First-principles data

Q: What does LDA give for the (11-20) facet of Mg2YCu2Ge2 (space group #166) (film thickness 6.3 Å) (remark: doubtful: the cells may differ in a second way, such as a distortion that only some of them made, so their differences needn't come from the stated change)?
A: The WF is 4.4 eV.

Task: estimate the PET-OMat-S+D3(BJ) (machine-learned potential) result for Sb2Te2Se (space group #8).
Answer: enthalpy of formation -0.2 eV atom⁻¹